Task: estimate the DFT-HSE06 result for tetragonal AgPbSeF in P4/nmm.
Answer: calculated E_g^dir 2.43 eV

Task: estimate the DFT-HSE06 result for triclinic Ge2SiH in P-1.
Answer: calculated E_g^dir 1.16 eV